Simulation summary

columbium (Nb) in Im-3m, bound vacancy–fluorine pair, vacancies in equilibrium, under 1 bar of F2, if no compound forms; RPBE on rescaled r2SCAN geometries (remark: not checked against measurements; beyond the dilute limit, so only a formal value); log₁₀ ceq (dissolved F atoms per host atom, T = 100 °C) 2.8; log₁₀ ceq (dissolved F atoms per host atom, T = 400 °C) 0.1; log₁₀ ceq (dissolved F atoms per host atom, T = 800 °C) -1.1